crystal & case & method & remark & result \\
\hline
vacant As site near the interface of Al2O3 with As-terminated In0.5Ga0.5As(001) & IF 1, upper As-terminated (001) In0.5Ga0.5As face against Al2O3, depth 6.8 Å in In0.5Ga0.5As, NN: 2 Ga, 2 In & r2SCAN & one site in one model; the defect moves or rebonds away from this site; includes a wider rearrangement of the stack; not converged with the cell's size; the same calculation in HSE06 missed its lab check & effective correlation energy U (charge -2) -0.28 eV \\
Si on C's site near the interface of nitrided SiO2 on the polar faces of 4H-SiC & 0.4 Å into the 4H-SiC from interface 2, the C face, (000-1), of 4H-SiC against nitrided SiO2, at a site bonded to 1 O + 3 Si & HISS & one site in one model; includes a wider rearrangement of the stack; not converged with the cell's size; the same calculation in HSE06 missed its lab check & effective correlation energy U (charge +1) 0.17 eV \\